First-principles data

r²SCAN+rVV10 gives the (0001) surface of TlPrTe2 in R-3m (ending in half a plane of Tl over Te, from the bulk band edges) (remark: 4f levels left out) an electron affinity of 2.93 eV.
r²SCAN+rVV10 with HSE06 band edges gives the point defect Li_Zn in ZnIn2Te3Se in No. 1 a transition level above valence band (0/-1) of 0.04 eV and a transition level below conduction band (0/-1) of 1.60 eV.